gadolinium aluminum oxide (Gd3Al5O12) (Ia-3d, no. 230) | DFT-r2SCAN | computed band gap: 4.81 eV [experimental value: optical gap = 5.87 eV (garnet, UV/vis absorption)]
Ba-Pd compound Ba3Pd2 (C2/m, no. 12) | DFT-r2SCAN | density: 5.48 g/cm³ | cohesive energy: 3.35 eV/atom
Pd-Be-Zn-Bi compound Pd15BeZnBi7 (P1, no. 1) | DFT-r2SCAN | density: 11.99 g/cm³ | cohesive energy: 3.69 eV/atom | states at Fermi level: 0.35 per eV per atom
Si2O3S (C2/m, no. 12) | r²SCAN+rVV10 | exfoliation energy: 5.2 meV/Å²
BiSr2Li4SbI2 (R3m, no. 160) | the study of doping limits (r²SCAN+rVV10, against HSE06's band edges) | p-type doping limit above the valence-band top: 0.45 eV | n-type doping limit below the conduction-band bottom: -0.24 eV
Ti4GdC2O4 (P2/m, no. 10) | DFT-r2SCAN | shear modulus: 116 GPa | Young's modulus: 288 GPa
Cd3ZnTe4 (P-43m) | HSEsol | net moment: 0.00 μB per atom
Zr-Pt-Sn compound ZrPt2Sn3 (Pn-3m, no. 224) | DFT-HSE06 | computed band gap: 0.00 eV
Ba-Pt-Au-Al compound Ba5PtAuAl18 (P-1, no. 2) | DFT-r2SCAN | volume: 23.2 Å³ per atom
lithium iridium tin germanide (LiIr2Sn2Ge2) (R-3m, no. 166) | DFT-r2SCAN | net moment: 0.00 μB per atom
V7Nb7NiAsO32 (P1, no. 1) | r²SCAN+U | shear modulus: 98 GPa | Young's modulus: 256 GPa
V4Mn3Co (R-3m) | DFT-r2SCAN | largest atomic moment: 1.77 μB | magnetisation: 0.25 T | size of the spin polarisation at Fermi level: 60 %